crystal & symmetry & experiment & method & remark & energy of formation [eV per atom] \\
\hline
AlGa$_2$B$_2$P$_5$ & Cm & - & PET-OMat-S (machine-learned potential) & - & -0.30 \\
Nb$_2$O$_5$ & P2$_1$/m & Nb2O5 (phase not stated): formation enthalpy -1905 kJ/mol (298 K) & DFT (LDA) & doubtful: it includes the strain energy of another functional's geometry & -2.97 \\